CdGa4 (I4/m) was studied in r2SCAN+rVV10, where its net magnetization equals 0.00 μ_B/atom. LiSr2IrO6 (Cmc2_1) was studied in r2SCAN meta-GGA, where its net magnetization equals 0.20 μ_B/atom. rock-salt BaS was studied in r2SCAN+rVV10, where its net magnetization equals 0.00 μ_B/atom. LuHfN2 (R-3m) was studied in r2SCAN meta-GGA, where its net magnetization equals 0.00 μ_B/atom. Within r2SCAN meta-GGA, LaUS2 (P4/nmm) is found to have a net magnetization of 0.71 μ_B/atom. alpha-SnSe (Pnma) was studied in rev-vdW-DF2, where its net magnetization equals 0.00 μ_B/atom. PdAl3F12 (P-1) was studied in r2SCAN meta-GGA (remark: the magnetic order is undecided), where its net magnetization equals 0.06 μ_B/atom. YCuMg3S5 (Pnnm) was studied in HSEsol, where its net magnetization equals 0.00 μ_B/atom. Within r2SCAN meta-GGA, La2Pd2O5 (P4_2/m) is found to have a net magnetization of 0.00 μ_B/atom. Ca2MgIn2As2Te2 (P6_3/mmc) was studied in r2SCAN+rVV10, where its net magnetization equals 0.00 μ_B/atom. Within r2SCAN meta-GGA, SrCaCo2Si2 (Pmma) is found to have a net magnetization of 0.00 μ_B/atom. Within r2SCAN+rVV10, BiZn6IO12 (Pa-3) is found to have a net magnetization of 0.00 μ_B/atom.